First-principles data

Q: What does DD-PBE0 on HSE06 geometries give for an As-on-Ga substitution in cubic gallium phosphide (q = -1, S = 1/2, approximately C_3v symmetry) (remark: a mean over unlike nuclei or directions)?
A: The net spin on all the As atoms is 0.29 electrons, the net spin on all the Ga atoms is 0.15 electrons and the net spin on all the P atoms is 0.56 electrons.

Task: estimate the HSE result for As on Si's site next to vanadium (V, which isn't a vacancy) on Si's site in 4H-SiC (P63mc) (4H polytype, charge +1, spin 1/2, on the hexagonal site of Si and the quasi-cubic site of Si, about Cs symmetry).
Answer: net spin on all the As atoms 0.01 electrons, net spin on all the C atoms -0.07 electrons, net spin on all the Si atoms 0.05 electrons and net spin on all the V atoms 1.01 electrons